With HSE, we obtain for a Ga-on-Zr substitution neighboring a N-on-O substitution (Ga_{Zr}–N_{O}) in monoclinic ZrO₂ (charge +1, spin 1/2, on the O site with 3 Zr at a mean 2.09 Å, about C1 symmetry, nucleus: Zr with 7 O at 2.02 to 2.37 Å, 3.29 Å from the atom with the most spin) (remark: this charge is never the stable one; the isotropic part lacks core polarization) an axial ⁹¹Zr hyperfine coupling b (A∥ = a + 2b) of -2.01 MHz.

Calculations on Ta on Hf's site in HfZrO4 (Pc) (polar orthorhombic phase, Hf and Zr in alternate (001) planes, charge -1, spin 1, about C1 symmetry, nucleus: Zr with 7 O at 2.05 to 2.33 Å, 3.36 Å from the atom with the most spin) with HSE (remark: hardly checked against measurements for such a metal; the isotropic part lacks core polarization) yield an axial ⁹¹Zr hyperfine coupling b (A∥ = a + 2b) of -0.44 MHz.